Calculated properties

a Si dangling bond (backed by three C) with added OH near the interface of Al2O3 on 4H-SiC(0001) (0.9 Å into the 4H-SiC from interface 1, the Si face, (0001), of 4H-SiC against Al2O3) was studied in HISS (remark: one site in one model; the site was built around H, so may be tight; a lower structure may be missing; the passivant also bonds to other atoms; its depth differs with its charge; not checked against measurements), where its passivation reaction energy (negative if exothermic) exchanging atoms with O2 molecules and H2 molecules (Fermi level at mid-gap of 4H-SiC) equals -4.73 eV and its passivation reaction energy (negative if exothermic) from H2O, releasing 1/2 H2 (Fermi level at mid-gap of 4H-SiC) equals -1.97 eV.